First-principles data

MgGeO3 (P21/m), at 3 GPa by r2SCAN+D3(BJ) => mean electron effective mass 0.38 electron masses
AgRbSiH6 (P312, #149) by r²SCAN => mean electron effective mass 0.38 electron masses
Ca6SO2F6 (P-31m, #162) by MGGAC => mean electron effective mass 0.61 electron masses
AlCr2LuO6 (R3, #146) by GGA-PBEsol (remark: doubtful) => mean electron effective mass 2.43 electron masses
AlGaTe3 (Cmc21, #36) by AK13 (remark: doubtful) => mean electron effective mass 0.38 electron masses
Cu4Al2InBS8 (C2), -0.5% biaxial strain in the (001) plane by TM => mean electron effective mass 0.24 electron masses
Ag2BaSiSe2Te2 (Fmm2, #42) by WC (remark: doubtful: the gap is so narrow that the bands may be inverted) => mean electron effective mass 0.14 electron masses
Na2SeO4 (Cmcm, #63) by r²SCAN => mean electron effective mass 0.56 electron masses
KClF6 (R-3m, #166) by vdW-DF3-opt1 (remark: doubtful) => mean electron effective mass 1.95 electron masses
SnI3Br (Pmn21) by r2SCAN+D3(BJ) (remark: doubtful) => mean electron effective mass 1.70 electron masses
Lu2Sr2O5 (P4/mmm, #123) by mBJ => mean electron effective mass 0.48 electron masses
Nb6SrO16 (Amm2, #38) by r2SCAN+rVV10 => mean electron effective mass 0.61 electron masses